| Compound | System | Theory | Remark | Intrinsic coercive field from the path's steepest slope (forward) [MV/cm] | Intrinsic coercive field from the path's steepest slope (backward) [MV/cm] |
|---|---|---|---|---|---|
| polar orthorhombic (Pca21) HfO₂ with Y on 6.25% of the cation sites and compensating vacancies on 1.56% of the O sites | (111) film at -1% biaxial strain, one quasi-random Hf30Y2O63 cell, uniform polarization reversal with oxygen crossing the cation planes, through Pbcm | DFT (PBEsol) | the same calculation in r2SCAN+rVV10 missed its lab check; real films switch at far lower fields | 18.7 | 18.0 |
| polar orthorhombic (Pca21) HfO₂ with Sc on 6.25% of the cation sites and compensating vacancies on 1.56% of the O sites | (111) film at -3% biaxial strain, one quasi-random Hf30Sc2O63 cell, uniform polarization reversal through the tetragonal structure | r2SCAN+rVV10 | this method missed its lab check; real films switch at far lower fields | 11.2 | 9.2 |
| Hf₀.₂₅Zr₀.₇₅O₂:Ge (Pca2₁, Ge on 3.12% of cation sites) | stress-free, one quasi-random Zr24Hf7GeO64 cell, uniform polarization reversal through the tetragonal structure | DFT (r2SCAN) | the same calculation in r2SCAN+rVV10 missed its lab check; real films switch at far lower fields | 8.9 | 8.1 |
| Zn and Zr co-doped wurtzite GaN (16.7% and 16.7% of cation sites, respectively) | (0001) film at -2% biaxial strain, one quasi-random Ga32Zn8Zr8N48 cell, uniform polarization reversal through the layered hexagonal structure | DFT (PBEsol) | the same calculation in r2SCAN+rVV10 missed its lab check; real films switch at far lower fields | 35.9 | 35.7 |
| polar orthorhombic (Pca21) Hf0.75Zr0.25O2 with Y on 12.5% of the cation sites and compensating vacancies on 3.12% of the O sites | stress-free, one quasi-random Hf21Zr7Y4O62 cell, uniform polarization reversal with the polar and spacer layers swapping roles | r2SCAN+rVV10 | this method missed its lab check; real films switch at far lower fields | 7.9 | 2.2 |
| Mg and Ti co-doped wurtzite GaN (16.7% and 16.7% of cation sites, respectively) | (0001) film at -2% biaxial strain, one quasi-random Ga32Mg8Ti8N48 cell, uniform polarization reversal through the layered hexagonal structure | DFT (PBEsol) | the same calculation in r2SCAN+rVV10 missed its lab check; real films switch at far lower fields | 36.1 | 35.5 |
| Sr and Si co-doped wurtzite GaN (4.17% and 4.17% of cation sites, respectively) | stress-free, one quasi-random Ga44Sr2Si2N48 cell, uniform polarization reversal through the layered hexagonal structure | DFT (PBEsol) | the same calculation in r2SCAN+rVV10 missed its lab check; real films switch at far lower fields | 42.0 | 42.7 |
| o-HfO₂ (Pca21) with 12.5 cation % La filled layer by layer into adjacent cation planes stacked along [001] and compensating vacancies at 3.12% of the O positions | stress-free, Hf28La4O62 cell, uniform polarization reversal through the tetragonal structure | r2SCAN+rVV10 | this method missed its lab check; the polar phase is strongly distorted; the tetragonal structure is no minimum here, so the path may pass by others; real films switch at far lower fields | 22.9 | 7.0 |
| polar orthorhombic (Pca21) HfO₂ with Y on 12.5% of the cation sites and compensating vacancies on 3.12% of the O sites | (111) film at 0% biaxial strain, one quasi-random Hf28Y4O62 cell, uniform polarization reversal with the polar and spacer layers swapping roles | DFT (PBEsol) | the same calculation in r2SCAN+rVV10 missed its lab check; real films switch at far lower fields | 8.5 | 2.8 |
| polar orthorhombic (Pca21) Hf₀.₅Zr₀.₅O₂ with Sr on 6.25% of the cation sites and compensating vacancies on 3.12% of the O sites | (111) film at 0% biaxial strain, one quasi-random Hf15Zr15Sr2O62 cell, uniform polarization reversal with the polar and spacer layers swapping roles | r2SCAN+rVV10 | this method missed its lab check; real films switch at far lower fields | 6.1 | 2.2 |
| polar orthorhombic (Pca21) HfO2 with Al on 6.25% of the cation sites and H on 3.12% of the anion sites | stress-free, one quasi-random Hf30Al2O62H2 cell, uniform polarization reversal through the tetragonal structure | DFT (r2SCAN) | the same calculation in r2SCAN+rVV10 missed its lab check; the tetragonal structure is distorted; real films switch at far lower fields | 16.8 | 9.8 |
| Mg and Hf co-doped wurtzite AlN (8.33% and 8.33% of cation sites, respectively) | (0001) film at -1% biaxial strain, one quasi-random Al40Mg4Hf4N48 cell, uniform polarization reversal through the layered hexagonal structure | r2SCAN+rVV10 | this method missed its lab check; real films switch at far lower fields | 33.9 | 32.9 |